First-principles data

[r2SCAN meta-GGA] Y4Ni2Ru (C2/m): electrons per atom (filled shells, Y 4d) = 2.0, band centre from the Fermi level (filled shells, Y 4d) = -1.98 eV, electrons per atom (filled shells, Ni 3d) = 8.9, band centre from the Fermi level (filled shells, Ni 3d) = -1.89 eV, electrons per atom (filled shells, Ru 4d) = 7.6, band centre from the Fermi level (filled shells, Ru 4d) = -2.16 eV
[r2SCAN meta-GGA] LaPt2P2 (I4/mmm): electrons per atom (filled shells, P 3p) = 3.5, band centre from the Fermi level (filled shells, P 3p) = -5.02 eV
[r2SCAN+rVV10] Sm2(Se2O5)2(SeO3) (P2_1/c): electrons per atom (filled shells, Sm 5d) = 1.2, band centre from the valence band top (filled shells, Sm 5d) = -3.32 eV, electrons per atom (filled shells, Se 4p) = 2.1, band centre from the valence band top (filled shells, Se 4p) = -4.74 eV, electrons per atom (filled shells, O 2p) = 4.8, band centre from the valence band top (filled shells, O 2p) = -2.60 eV
[r2SCAN+rVV10] CsLaSnBr6 (P312): electrons per atom (filled shells, Cs 5p) = 6.0, band centre from the valence band top (filled shells, Cs 5p) = -7.28 eV, electrons per atom (filled shells, La 5d) = 1.6, electrons per atom (filled shells, La 4f) = 0.2, band centre from the valence band top (filled shells, La 4f) = -1.59 eV, electrons per atom (filled shells, Sn 5s) = 2.0
[r2SCAN meta-GGA] Ti2PdAuAl2 (P-6m2): electrons per atom (filled shells, Ti 3d) = 2.8, band centre from the Fermi level (filled shells, Ti 3d) = -1.75 eV, electrons per atom (filled shells, Pd 4d) = 9.2, band centre from the Fermi level (filled shells, Pd 4d) = -3.93 eV, electrons per atom (filled shells, Au 5d) = 9.5, band centre from the Fermi level (filled shells, Au 5d) = -5.92 eV
[r2SCAN+U] Ba3Ti2VO8 (P-3m1): electrons per atom (filled shells, Ba 5p) = 5.9, band centre from the valence band top (filled shells, Ba 5p) = -13.11 eV, electrons per atom (filled shells, Ti 3d) = 2.1, band centre from the valence band top (filled shells, Ti 3d) = -4.81 eV, electrons per atom (filled shells, V 3d) = 3.4, band centre from the valence band top (filled shells, V 3d) = -1.14 eV
[r2SCAN+U+rVV10] CsTlCuCl6 (C2): electrons per atom (filled shells, Cs 5p) = 6.0, band centre from the valence band top (filled shells, Cs 5p) = -6.21 eV, electrons per atom (filled shells, Tl 6s) = 1.0, band centre from the valence band top (filled shells, Tl 6s) = -5.95 eV, electrons per atom (filled shells, Tl 6p) = 1.3, electrons per atom (filled shells, Cu 3d) = 9.3
[r2SCAN+U] CoPdO4 (P2_1/c): electrons per atom (filled shells, Co 3d) = 7.0, band centre from the Fermi level (filled shells, Co 3d) = -3.25 eV, electrons per atom (filled shells, Pd 4d) = 7.7, band centre from the Fermi level (filled shells, Pd 4d) = -4.54 eV, electrons per atom (filled shells, O 2p) = 4.8, band centre from the Fermi level (filled shells, O 2p) = -3.80 eV
[r2SCAN+rVV10] C17H9F4N (P-1): electrons per atom (filled shells, C 2p) = 2.6, band centre from the valence band top (filled shells, C 2p) = -4.87 eV, electrons per atom (filled shells, H 1s) = 0.7, band centre from the valence band top (filled shells, H 1s) = -5.65 eV, electrons per atom (filled shells, N 2p) = 3.6, band centre from the valence band top (filled shells, N 2p) = -4.40 eV
[r2SCAN meta-GGA] Rh6In2N (Fm-3m): electrons per atom (filled shells, N 2p) = 3.9, band centre from the Fermi level (filled shells, N 2p) = -7.23 eV
[r2SCAN+rVV10] C6H9BrINO (P2_1/c): electrons per atom (filled shells, C 2p) = 2.8, band centre from the valence band top (filled shells, C 2p) = -4.59 eV, electrons per atom (filled shells, H 1s) = 0.5, band centre from the valence band top (filled shells, H 1s) = -6.51 eV, electrons per atom (filled shells, O 2p) = 5.0, band centre from the valence band top (filled shells, O 2p) = -4.46 eV
[r2SCAN meta-GGA] Mn4Pd5Ag (Pmmm): electrons per atom (filled shells, Mn 3d) = 5.4, band centre from the Fermi level (filled shells, Mn 3d) = -3.41 eV, electrons per atom (filled shells, Pd 4d) = 9.4, band centre from the Fermi level (filled shells, Pd 4d) = -3.13 eV, electrons per atom (filled shells, Ag 4d) = 9.8, band centre from the Fermi level (filled shells, Ag 4d) = -4.45 eV
[r2SCAN meta-GGA] Th2NpN5 (C2/c): electrons per atom (filled shells, Th 6d) = 1.7, band centre from the valence band top (filled shells, Th 6d) = -2.87 eV, electrons per atom (filled shells, Th 5f) = 0.6, band centre from the valence band top (filled shells, Th 5f) = -1.65 eV, electrons per atom (filled shells, Np 6d) = 1.9, band centre from the valence band top (filled shells, Np 6d) = -3.27 eV
[r2SCAN+rVV10] Rb6OsP4 (P6_3mc): electrons per atom (filled shells, Rb 4p) = 6.0, band centre from the valence band top (filled shells, Rb 4p) = -12.50 eV, electrons per atom (filled shells, Os 5d) = 6.8, band centre from the valence band top (filled shells, Os 5d) = -3.85 eV, electrons per atom (filled shells, P 3p) = 4.2, band centre from the valence band top (filled shells, P 3p) = -2.17 eV
[r2SCAN+U] GaCrMoO6 (P42nm): electrons per atom (filled shells, Mo 4d) = 3.2, band centre from the valence band top (filled shells, Mo 4d) = -5.07 eV, electrons per atom (filled shells, O 2p) = 4.9, band centre from the valence band top (filled shells, O 2p) = -3.38 eV
[r2SCAN meta-GGA] Sr2Cu2CoO2S2 (I4/mmm): electrons per atom (filled shells, S 3p) = 5.2, band centre from the valence band top (filled shells, S 3p) = -3.91 eV